First-principles data

Crystal & Symmetry & Case & Method & Result \\
\hline
Cr$_{8}$Pt & #139 & in the unit cell of V$_{8}$Pt & r2SCAN & elastic constant C33 263.1 GPa; elastic constant C44 56.36 GPa; Poisson's ratio (Hill average) 0.304; longitudinal speed of sound in a polycrystal 5.307 km/s; transverse speed of sound in a polycrystal 2.818 km/s; elastic Debye temperature 394.9 K \\
La$_{2}$Rh$_{3}$Al & #166 & - & r2SCAN & elastic constant C33 231.2 GPa; elastic constant C44 23.15 GPa; Poisson's ratio (Hill average) 0.339; longitudinal speed of sound in a polycrystal 4.413 km/s; transverse speed of sound in a polycrystal 2.177 km/s; elastic Debye temperature 271.9 K \\
Hf$_{4}$Si$_{2}$CP & #164 & - & r2SCAN & elastic constant C33 225.2 GPa; elastic constant C44 130.2 GPa; Poisson's ratio (Hill average) 0.339; longitudinal speed of sound in a polycrystal 4.739 km/s; transverse speed of sound in a polycrystal 2.337 km/s; elastic Debye temperature 304.3 K \\
Mo$_{3}$GaC$_{2}$ & #194 & - & PBEsol & elastic constant C33 359.2 GPa; elastic constant C44 128.2 GPa; Poisson's ratio (Hill average) 0.292; longitudinal speed of sound in a polycrystal 6.715 km/s; transverse speed of sound in a polycrystal 3.639 km/s; elastic Debye temperature 525.9 K \\
Co$_{3}$Pd$_{2}$Si$_{5}$ & #123 & - & r2SCAN & elastic constant C33 251.0 GPa; elastic constant C44 19.71 GPa; Poisson's ratio (Hill average) 0.431; longitudinal speed of sound in a polycrystal 5.689 km/s; transverse speed of sound in a polycrystal 1.983 km/s; elastic Debye temperature 295.1 K \\
TaMoSSe3 & P-3m1 & at 8 GPa & HSE06+D3(BJ) & elastic constant C33 197.4 GPa; elastic constant C44 38.11 GPa; Poisson's ratio (Hill average) 0.266 \\
La12Sn3Al & P4/mmm & - & PBEsol & elastic constant C33 72.00 GPa; elastic constant C44 33.94 GPa; Poisson's ratio (Hill average) 0.264; longitudinal speed of sound in a polycrystal 3.410 km/s; transverse speed of sound in a polycrystal 1.930 km/s; elastic Debye temperature 205.6 K \\
Ba$_{2}$BiI & #166 & - & HSE06 & elastic constant C33 25.31 GPa; elastic constant C44 11.96 GPa; Poisson's ratio (Hill average) 0.260; longitudinal speed of sound in a polycrystal 2.532 km/s; transverse speed of sound in a polycrystal 1.443 km/s; elastic Debye temperature 131.9 K \\